DFT results

1. K3LiNp2O6 in C2/m: DFT (r2SCAN) mh* along a 22 m₀
2. ScPtGaGe in Amm2: DFT (r2SCAN) ρλ figure of merit along the worst transport axis 23.8 ×10⁻¹⁶ Ω m²
3. Ni6AlSn in P4/mmm: DFT (r2SCAN) average Bader charge of Ni -0.43 e, average Bader charge of Al 2.01 e, average Bader charge of Sn 0.58 e
4. ZrTi2Te in Cmcm: DFT (r2SCAN) NN Ti–Ti separation 2.82 Å, first-neighbor distance r(Ti–Te) 2.85 Å, first-neighbor distance r(Zr–Te) 2.92 Å
5. Ni3Bi2S2 in C2/m: DFT (r2SCAN) Im ε_inter at ħω = 3 eV 13, Im ε_inter at ħω = 5 eV 7.0
6. triclinic CaGe2O5: DFT (r2SCAN) mean Bader basin volume V_Bader of Ca 11.6 Å3, mean Bader basin volume V_Bader of Ge 6.8 Å3, mean Bader basin volume V_Bader of O 13.1 Å3
7. La3MgAlS7 in P63: DFT (r2SCAN) magnitude of the Mg quadrupole coupling constant 0.428 MHz, maximum magnesium nuclear quadrupole resonance (NQR) frequency 0.128 MHz, principal component of the electric field gradient at the aluminum site -0.42 ×10²¹ V/m², ηQ(Al) 0.00, magnitude of the Al quadrupole coupling constant 1.50 MHz, maximum aluminum nuclear quadrupole resonance (NQR) frequency 0.449 MHz
8. C4H8Br2CdO4Pb2 in P-1: r2SCAN+rVV10 shifted to the HSE06 gap E_onset (direct absorption, α = 1/μm) 4.56 eV, calculated absorption onset energy minus bandgap 0.25 eV, E_onset (direct absorption, α = 10/μm) 4.90 eV, direct optical absorption coefficient α at λ = 589 nm 0.00 per μm, ideal solar cell efficiency for a 0.5 μm thick absorber with direct absorption only 0.0 %